Compound; Space group; Case; Functional; Remark; Result
CsKSnCl6; F-43m; -; PBE+D3; -; "average ε∞ 2.923; directionally averaged long-wavelength refractive index 1.710; birefringence (ne − no) 0.000"
LaYCl6; P-6; -; GGA-PBE; doubtful; electron band mass 2.78 m0
ScGaAlN3; Imm2; neutral vacancy on the Ga sublattice, 30 atoms per supercell, pure elements as reference; PET-OMat-S (machine-learned potential); -; defect formation enthalpy ΔHf 4.57 eV
ScZnInO4; R3m; (11-20) surface, 6.8 Å film; GGA-PBE; -; electron affinity (EA) 3.28 eV